We ran PBEsol on tetragonal Cs2SI2Br4 in I4/mmm, No. 139 (remark: without LO-TO splitting) and found that its highest Γ-point phonon frequency is 290 cm⁻¹.